Calculated properties

monoclinic Ta2AlLaO8 (space group P2, No. 3) by PBEsol -> median optical transition energy E_med 8.040 eV
orthorhombic AlHg2CuTe4 (space group Pmn21, No. 31) by mBJ -> median optical transition energy E_med 3.783 eV
tetragonal In2Ca3O6 (space group I4/mmm, No. 139), at p = 3 GPa by r2SCAN -> median optical transition energy E_med 7.983 eV
monoclinic Al2SeSCl2 (space group Pm, No. 6), +1.2% strain applied along the [010] axis by r2SCAN+D4 -> median optical transition energy E_med 8.075 eV
cubic NbCsN2 (space group Fd-3m, No. 227) by mBJ -> median optical transition energy E_med 4.606 eV
Sb2STe2 (space group P2/m), -2% uniaxial strain along [010] by HLE17 -> median optical transition energy E_med 2.067 eV
orthorhombic AlIn4P4Sb (space group Imm2, No. 44) by MS0 -> median optical transition energy E_med 4.293 eV
orthorhombic PbS (lead monosulfide) (space group Cmcm, No. 63), at p = 4 GPa by r2SCAN+rVV10 -> median optical transition energy E_med 3.496 eV
rhombohedral PbCaC2O6 (space group R-3, No. 148) by r2SCAN -> median optical transition energy E_med 8.291 eV
Li2BaSiO4 (space group I-42m) by PBEsol -> median optical transition energy E_med 10.38 eV
trigonal HfSn3S3Se5 (space group P3m1, No. 156), -1% (0001) biaxial strain by rev-vdW-DF2 -> median optical transition energy E_med 3.883 eV, ΔE vs. the undeformed cell 2.150 meV atom⁻¹, average in-plane stress (tensile positive) -1.361 GPa
ST12 elemental silicon by PBEsol -> median optical transition energy E_med 2.725 eV
tetragonal SnZrPb2O6 (space group P4/mmm, No. 123) by MS1 -> median optical transition energy E_med 6.192 eV
α-dimagnesium tricarbide, at p = 3 GPa by HSE06+BSE -> median optical transition energy E_med 6.274 eV
tetragonal GaNaTe2 (space group P-4m2, No. 115), +0.5% (001) biaxial strain by HSE06+BSE -> median optical transition energy E_med 4.022 eV
cubic Pb2HfCaO6 (space group F-43m, No. 216) by mBJ -> median optical transition energy E_med 7.329 eV
CsCaSbCl6 (space group P312), -0.5% biaxial strain in the (0001) plane by PBEsol -> median optical transition energy E_med 7.133 eV, ΔE vs. the undeformed cell 0.215 meV atom⁻¹, average in-plane stress (tensile positive) -0.129 GPa
rhombohedral PbSnSr8O12 (space group R-3, No. 148), +2% strain along the [11-20] axis, no transverse cell relaxation by PBEsol -> median optical transition energy E_med 7.772 eV, ΔE vs. the undeformed cell 2.324 meV atom⁻¹, σ_uniaxial (tensile > 0) 2.554 GPa
LaY5Sc2O12 (space group P1) by PBEsol -> median optical transition energy E_med 8.424 eV
trigonal AlAgBaF6 (space group P312, No. 149), at p = 6 GPa by r2SCAN -> median optical transition energy E_med 14.91 eV
trigonal HgTe (mercury(II) telluride) (space group P3221, No. 154), -1.2% strain applied along the [0001] axis by HSE06+BSE -> median optical transition energy E_med 3.047 eV
monoclinic yttrium sesquioxide (space group C2/m, No. 12), at p = 10 GPa by PBEsol -> median optical transition energy E_med 9.069 eV
orthorhombic Zn8SeTe7 (space group Pmm2, No. 25), shear strain of +1.2% between the [100] and [001] directions by PBEsol -> median optical transition energy E_med 4.457 eV, ΔE vs. the undeformed cell 0.398 meV atom⁻¹, shearing stress 0.399 GPa
rhombohedral Hf3S2SeTe3 (space group R3, No. 146) by r2SCAN+D3(BJ) -> median optical transition energy E_med 2.081 eV